Simulation summary

Formula & Space group & System & Theory & Computed VBM–CBM gap [eV] & lab value \\
\hline
Ca$_{2}$Co$_{3}$Au & R$\bar{3}$m & +2% biaxial strain in the (10-10) plane & LDA & 0.00 & - \\
Mo$_{2}$Ru$_{4}$AgAl & R$\bar{3}$m & on the lattice of Mo2Ru4CuAl & HSE & 0.00 & - \\
InGaAlP$_{3}$ & P3m1 & - & M06-2X & 4.16 & - \\
MgGaAlSe$_{2}$Te$_{2}$ & P1 & - & WC & 1.62 & - \\
VCo$_{3}$Al$_{2}$ & P4/mmm & +2.4% uniaxial strain along [001] & HISS & 0.00 & - \\
SrZn$_{2}$PbTeSe$_{3}$ & Pm & - & GW (G₀W₀@HSE06) & 2.34 & - \\
Na$_{2}$ZnSnS$_{4}$ & I$\bar{4}$2m & - & B3LYP & 2.68 & Na2ZnSnS4 (tetragonal, I-4): band gap = 3.1 eV \\
CaTiIrIn & F$\bar{4}$3m & - & r2SCANh & 1.32 & - \\